{"formula": "Lu3CuAg2O6", "sg": "C2/m", "xc": "PBEsol", "mean electronic relative permittivity": 5.358, "long-wavelength refractive index (mean over directions)": 2.315}